{"compound": "Ba3SrNb2O9", "space_group": "P-3m1", "system": "applied [1-100]–[11-20] shear of +2.25%", "method": "PET-MAD-S 1.6 (machine-learned potential)", "strain energy [meV atom⁻¹]": 1.580, "shear stress component [GPa]": 1.448}
{"compound": "Co2Ni2Cu", "space_group": "R-3m", "system": "-3% biaxial strain parallel to (0001)", "method": "EAM (force field)", "strain energy [meV atom⁻¹]": 25.63, "mean in-plane stress (negative in compression) [GPa]": -13.19}
{"compound": "Si", "space_group": "Pm-3m", "system": "-1% biaxial strain parallel to (111)", "method": "PET-OMAD-S (machine-learned potential)", "strain energy [meV atom⁻¹]": 0.814, "mean in-plane stress (negative in compression) [GPa]": -0.802}
{"compound": "rocksalt ScN", "system": "+1.2% biaxial strain parallel to (001)", "method": "PBE", "strain energy [meV atom⁻¹]": 3.913, "mean in-plane stress (negative in compression) [GPa]": 4.892}